DFT results

V4AgTe8 in I-4m2, neutral Te vacancy (4-fold site), 26-atom cell, from the pure elements by DFT (r2SCAN) => ΔE_f 1.54 eV
TiAl2 in Pmmn, neutral hydrogen at an interstitial site (H(i)), calculated in a cell of 24 atoms by DFT (r2SCAN) => greatest distance moved by any host atom 0.073 Å
PtPd3Cu3 in R-3, neutral Pd-on-Pt antisite, 28-atom cell, from the pure elements by hybrid DFT (HSE06) (remark: doubtful: it includes the strain energy of another functional's geometry) => ΔE_f -0.03 eV
HfZr2 in P6/mmm, neutral missing zirconium atom (v(Zr)), zirconium-rich, 36 atoms/cell by optB88-vdW (remark: doubtful: it includes the strain energy of another functional's geometry) => ΔE_f 1.86 eV
MgCdZn2TeSe3 in Pm by DFT (r2SCAN) => electron band mass 0.13 m0
CsC in Pnma by hybrid DFT (HSE06) (remark: doubtful: the cell isn't fully relaxed) => computed band-gap energy 4.29 eV
ordered PtSe1.6Te0.4 in P-3m1, phosphorus incorporated on the selenium sublattice (P(Se)) (site 3 of 4), sublattice concentration 1/24 by r²SCAN+D3(BJ) => cell length a 3.794 Å, unit cell dimension c 25.83 Å, mean dopant–neighbour distance over the 3 closest atoms 2.416 Å, relative change in volume per atom -0.361 %
EuIrSn2 in Cmcm, (001) surface, 3.7 Å film by hybrid DFT (HSE06) (remark: doubtful) => E_vac − E_F 4.20 eV